Calculated properties

HSE06+D3 gives GeH3Cl (space group Cmc21) (-1% biaxial strain in the (001) plane) (remark: doubtful) a hole mass (harmonic mean over directions) of 1.595 m_e.